First-principles data

amorphous HfO2 on amorphous Al2O3, interstitial H (charge -1; 4.2 Å into the amorphous HfO2 from the interface; nearest its centre are H at 0.0 Å, Hf at 2.0 Å and Hf at 2.0 Å) in a stack | PBEsol on HSE06 geometries (remark: atoms' shifts narrowly missed their lab check; one small model of the interface; includes a wider rearrangement of the stack) | defect-induced initial-state O 1s core-level shift for one atom 2.8 Å from the defect center: -0.07 eV | initial-state ΔBE(O 1s) due to the defect (single atom, lower ΔBE of 2 site types 3.1 Å from defect center): 0.02 eV | defect-induced chemical shift of the oxygen 1s binding energy (initial state, one atom, higher-valued of 2 environments at 3.1 Å from the defect centre): 0.15 eV | initial-state ΔBE(Hf 4f) due to the defect (single atom, lower ΔBE of 2 site types 3.1 Å from defect center): -0.16 eV | defect-induced chemical shift of the hafnium 4f binding energy (initial state, one atom, higher-valued of 2 environments at 3.1 Å from the defect centre): 0.13 eV | defect-induced initial-state Hf 4f core-level shift for one atom 3.3 Å from the defect center: 0.00 eV